the Ba-Sr compound Ba$_3$Sr (I4/mmm, No. 139) was studied in PBEsol, where its energy of formation equals 0.02 eV/atom. Within r2SCAN, Al3In3SbAs5 (Cm) is found to have an energy of formation of -0.25 eV/atom. the Sr-Y-Au-Zn compound SrYAu$_2$Zn$_2$ (P$\bar{3}$m1, No. 164) was studied in rSCAN (remark: doubtful: it includes the strain energy of another functional's geometry), where its energy of formation equals -0.67 eV/atom. Within LDA, zirconium cobalt boride (ZrCo$_3$B) (Pm$\bar{3}$m, No. 221) is found to have an energy of formation of -0.52 eV/atom. Within MACE-MPA-0 (machine-learned potential), the Pt-Au compound PtAu (P4/nmm, No. 129) is found to have an energy of formation of 0.03 eV/atom. Within r2SCAN, NbTiSi (I4/mmm) is found to have an energy of formation of -0.66 eV/atom. mercury bismuth fluoride (HgBi$_2$F$_8$) (C2/m, No. 12) was studied in PBEsol, where its energy of formation equals -2.12 eV/atom. Within r2SCAN+rVV10, YSi$_2$NbO$_8$ (I$\bar{4}$, No. 82) is found to have an energy of formation of -3.18 eV/atom.